DFT results

Task: estimate the TASK result for H_i point defect near the interface of a-Y2O3 on a-SiO2 (5.6 Å from interface 2 on the a-Y2O3 side, q = +1: 1 O + 1 Y neighbours, q = -2: 4 Y neighbours) (remark: one site in one model; a metastable level in HSE06; the H stays a proton, with its electrons on the stack's own atoms; the same calculation in HSE06 missed its lab check).
Answer: (+1/0) charge transition level above the VBM of amorphous Y2O3 3.40 eV